Q: What does LAK with a full core hole on r2SCAN geometries give for an O atom (neighbours Ga at 1.88 Å (which has 4 O), Zn at 2.02 Å (3 O), Zn at 2.06 Å (5 O), In at 2.34 Å (3 O); 2.62 Å from the defect) at an O vacancy (charge 0; the missing O was bonded to 1 In, 1 Ga and 1 Zn; nearest metals In at 1.6 Å, Ga at 1.6 Å, Zn at 2.7 Å, Zn at 3.1 Å and Ga at 3.4 Å) in glassy InGaZnO4 (1 eV broadening applied, energy calibrant: measured ZnO peak) (remark: such values missed their lab check; a learned potential made the glass)?
A: The oxygen K-edge photoabsorption onset (defined by σ reaching 0.25 Mb) is 532.31 eV, the intensity-weighted mean energy of the O K-edge absorption (528–548 eV) is 538.32 eV, the 1st peak energy in O K-XANES (of 2 peaks) is 533.9 eV and the O K-edge XAS peak position (peak 2 of 2) is 539.3 eV.